Calculated properties

- C8H10F3N3O4 (space group P1): r²SCAN+rVV10 NN H–N separation 1.04 Å, NN C–H separation 1.07 Å, NN C–O separation 1.23 Å, NN C–F separation 1.34 Å, nearest-neighbour C–C distance 1.36 Å
- Ti3Au2In (space group P4/mmm): r²SCAN NN Ti–Au separation 2.84 Å, nearest-neighbour In–In distance 2.94 Å
- TcNiBa2O6 (space group R-3m): r²SCAN+U NN Tc–O separation 1.91 Å, NN Ni–O separation 2.01 Å, NN Ba–O separation 2.84 Å
- Rb2LiScBr6 (space group Fm-3m): r²SCAN+rVV10 NN Sc–Br separation 2.63 Å, NN Li–Br separation 2.68 Å, NN Rb–Br separation 3.75 Å